According to DFT-r2SCAN, CsNaOsO4 [I-4] (-1.5% biaxial strain in the (100) plane) has a static dielectric constant of 4.4.

At the DFT-PBEsol level, MgYScHfO6 [R3] shows a static dielectric constant of 16.8.

According to DFT-PBEsol, K3TeO3F3 [R3] has a static dielectric constant of 6.9.

According to DFT-PBEsol, BeMg3Te4 [Cm] (-0.5% uniaxial strain along [010]) has a static dielectric constant of 8.5.

According to DFT-PBEsol, BaLaCuS3 [Cmcm] has a static dielectric constant of 14.7.

According to DFT-r2SCAN, NaAg3Cl3Br [P4/mmm] has a static dielectric constant of 11.2.

According to r2SCAN+D3(BJ), MgSe [P42/mnm] (remark: doubtful: the cell's symmetry or starting geometry may have kept it from a lower structure) has a static dielectric constant of 6.4.

According to DFT-PBEsol, Na2SiS3 [Cmc21] has a static dielectric constant of 6.8.

At the DFT-PBEsol level, CaZn4S5 [I-4m2] shows a static dielectric constant of 9.4.

At the DFT-r2SCAN level, Rb2PdH6 [Fm-3m] (-1.6% uniaxial strain along [110]) shows a static dielectric constant of 5.3.

According to DFT (LDA), BeMg2ZnS4 [P-42m] has a static dielectric constant of 7.6.

At the DFT-PBEsol level, BaSr2O3 [P-3m1] shows a static dielectric constant of 29.0.